DFT results

compound & system & theory & result \\
\hline
the first intermediate in the aqueous cleavage of the Si-N bond of Si(NH2)2(OH)-NHSiH3 (a cluster model of silicon nitride) by water & 4 further explicit waters, in pure water, associative path; at this point: adduct & ωB97M-V/SMD//B3LYP-D4 & Wiberg bond index of the Si–N bond to the leaving group 0.74; IAO partial charge of the central Si 1.74 e; IAO partial charge of the leaving nitrogen atom -1.19 e \\
the first intermediate in the aqueous cleavage of the Si-N bond of SiF3-NHSi(CH3)3 (a cluster model of SiCN) by HF & 3 further explicit waters, etchant at 1 mol/L, associative path; at this point: adduct & ωB97M-V/SMD//B3LYP-D4 & Wiberg bond index of the Si–N bond to the leaving group 0.71; IAO partial charge of the central Si 2.00 e; IAO partial charge of the leaving nitrogen atom -1.14 e \\
fifth intermediate in the aqueous cleavage of the Si-N bond of SiF2-NH in the ring SiF2NH(SiH2NH)2 (a cluster model of silicon nitride) by water (helped by H3PO4) & 3 further explicit waters, etchant at 1 mol/L, associative path; at this point: adduct & ωB97M-V/SMD//B3LYP-D4 & Wiberg bond index of the Si–N bond to the leaving group 0.44; IAO partial charge of the central Si 1.93 e; IAO partial charge of the leaving nitrogen atom -0.96 e; bond order (Wiberg) of the new Si–O linkage 0.81 \\
the fifth transition state in the aqueous cleavage of the Si-N bond of Si(NH2)2(OH)-NHSiH3 (a cluster model of silicon nitride) by HF with acetic acid & 3 further explicit waters, etchant at 1 mol/L, its parts already together, associative path; at this point: 2 H transfers & ωB97M-V/SMD//B3LYP-D4 & Wiberg bond index of the Si–N bond to the leaving group 0.56; IAO partial charge of the central Si 1.80 e; IAO partial charge of the leaving nitrogen atom -1.10 e \\